crystal, symmetry, case, method, remark, result, measured
NbW2MoS8, P3m1, "neutral S vacancy (site 8 of 8), 36-atom cell, from the pure elements", PBE+D3(BJ), -, ΔEf 3.39 eV, -
SiGe3, P-4m2, -, HSE, -, calculated Eg 0.91 eV, -
α-Sr₃P₂O₈, -, "neutral P-site vacancy (V(P)), 52-atom cell, from the pure elements", GGA-PBEsol, -, ΔEf 12.99 eV, -
InGa3As2Sb2, P3m1, "(11-20) surface, 4.3 Å film", GGA-PBEsol, -, calculated Eg 1.50 eV, -
rhombohedral Bi2Se3, R-3m, "sheet, 1 layer", HSE06@PBE, -, ionisation energy 6.26 eV, -
Si2GeSn, P3m1, -, GGA-PBEsol, -, a-axis length 4.046 Å; lattice parameter c 6.748 Å; calculated density 4.297 g/cm3; average nearest-neighbor distance ⟨dNN⟩ 2.454 Å; shortest distance between non-H atoms 2.409 Å, -
h-GaTe, -, "nanosheet, 2 layers", PBE+D3(BJ), -, CBM depth below vacuum 4.08 eV, -
Mg1 O6 Sn2 Zn1, "R3, no. 146", "neutral O-site vacancy (V(O)) (site 1 of 2), 40-atom cell", HSE, -, calculated largest eigenvalue gap in the neighborhood of the Fermi level 2.638 eV; calculated energy gap between occupied and unoccupied states 2.638 eV, -
beta-Ge3N4, P63/m, "(0001) surface, 6.2 Å film", GGA-PBE, -, ionisation energy 6.22 eV, -
Sn3 Ti5, "P6₃/mcm, no. 193", "neutral Ti-site vacancy (V(Ti)) (15-fold site), 32-atom cell, Sn-rich", GGA-PBEsol, -, ΔEf 1.29 eV, -
Mo2 S3 Se1, "Pmn2₁, no. 31", "neutral S-site vacancy (V(S)) (site 2 of 3), 24-atom cell, from the pure elements", MACE-MPA-0+D3(BJ) (machine-learned potential), -, ΔEf 3.17 eV, -
In1 O6 Sc3, "R3, no. 146", -, GGA-PBE, -, electron effective mass m* 0.61 m₀, -
C1 Ge5 Si6, "P3m1, no. 156", -, GGA-PBEsol, -, a-axis length 3.793 Å; lattice parameter c 18.65 Å, -
O5 Ta2, "Pmmn, no. 59", -, GGA-PBE, -, E_f -2.92 eV/atom, O5 Ta2 (phase not stated): formation enthalpy = -2047 kJ/mol (298 K)
O4 Ta1 Y1, "I-4m2, no. 119", "neutral O-site vacancy (V(O)) (next to 1 Ta and 2 Y), 30-atom cell", B3LYP, -, calculated energy gap between occupied and unoccupied states 0.000 eV, -
H3 La4 N3(100) surface, "P2/m, no. 10", 18.0 Å film, GGA-PBE, -, CBM depth below vacuum 2.14 eV, -
Fe1 Mn1 Se2(11-20) surface, "P-3m1, no. 164", 7.6 Å film, GGA-PBE, -, average nearest-neighbor distance ⟨dNN⟩ 2.472 Å; film thickness measured between the outermost atomic centers 6.373 Å; minimum distance between any two atoms 2.401 Å, -
Al1 In1 Sb2(11-20) surface, "R3m, no. 160", 9.1 Å film, GGA-PBE, -, ionisation energy 4.75 eV, -
Sn2 Zr1(010) surface, "Fddd, no. 70", 9.7 Å film, GGA-PBE, -, surface energy γ 1.06 J/m2, -
Al1 Ga1 In1 N3, "P3m1, no. 156", "neutral In-on-Ga antisite defect (In(Ga)), under -1.5% of biaxial strain in the (0001) plane (on the ordered crystal's own axes), 24-atom cell, from the pure elements", PET-OMat-S+D3(BJ) (machine-learned potential), -, ΔEf 1.46 eV, -
As3 Cs6 In1, "P2₁/m, no. 11", -, r2SCAN+D3(BJ)-ATM, -, electron effective mass m* 0.25 m₀, -
In2Al3As5, Cm, "neutral As vacancy (site 4 of 5), 30-atom cell, from the pure elements", GGA-PBEsol, doubtful, ΔEf 1.86 eV, -
Cd1 Se1(001) surface, "Fm-3m, no. 225", 11.5 Å film, GGA-PBE, doubtful, electronic DOS in a window of about ±0.2 eV centered on the Fermi energy 0.150 states/eV per atom, -
TiB, Pnma, "(010) surface, 7.6 Å film", r²SCAN, -, electronic DOS in a window of about ±0.2 eV centered on the Fermi energy 0.566 states/eV per atom, -